crystal; space group; case; theory; result
Mg5SiP2; C2/c; -; r2SCAN; average volume per atom 21.7 Å³ per atom
Sr2MgZn2O5; C2/m; -; r2SCAN; E_f -2.41 eV/atom
BiMoO4; C2/c; -; r2SCAN; "maximum local magnetic moment 0.49 μ_B; magnetic polarization J 0.13 T; magnitude of the spin polarization at the Fermi level 80 %; energy gain of the FM state over the most stable alternative spin configuration 23 meV per magnetic atom"
CrTc2O2F7; C2/c; -; HSE06; average volume per atom 13.3 Å³ per atom
Cu5Si2S; R-3m; -; r2SCAN; E_f -0.07 eV/atom
Fe4CoB3; I4/mcm; (112) slab; PBEsol; γ_surf 3.00 J/m^2
LiCaSbS; P4/nmm; -; r2SCAN; E_f -1.31 eV/atom
ThCr2Si2-type BaCo2As2; -; -; r2SCAN; "density 6.81 g/cm3; decomposition energy (negative if stable) -16 meV atom⁻¹; E_coh 4.08 eV/atom; DOS at the Fermi level 0.59 per eV per atom"
TcAg2Zn; P2/m; -; r2SCAN; average volume per atom 15.6 Å³ per atom
ScNb(BO3)2; R-3; -; r2SCAN; E_f -2.83 eV/atom
InSnGeN3; Pna21; NM calculation; r2SCAN+rVV10; average volume per atom 16.3 Å³ per atom
InGe3N3; P21/m; -; r2SCAN; "density 5.77 g/cm3; decomposition energy (negative if stable) 75 meV atom⁻¹; E_coh 4.11 eV/atom; DOS at the Fermi level 0.10 per eV per atom"